Computed values

According to DFT-PBEsol, Zn5In2S8 in I-4m2 has a C13 of 47.09 GPa, a C33 of 81.11 GPa, a C44 of 38.45 GPa, an isotropic Poisson ratio (VRH) of 0.296, an aggregate compressional wave velocity V_P of 4.716 km s⁻¹ and a transverse acoustic velocity v_T in polycrystalline form of 2.540 km s⁻¹.
At the DFT-PBEsol level, TaIr2Ga in I4/mmm shows a C13 of 211.0 GPa, a C33 of 453.3 GPa, a C44 of 81.36 GPa, an orientationally averaged unscreened plasma frequency of 3.324 eV, a basal-plane Drude plasma energy ħω_p of 2.248 eV and an intraband plasma frequency ω_p (E ∥ c) of 4.800 eV.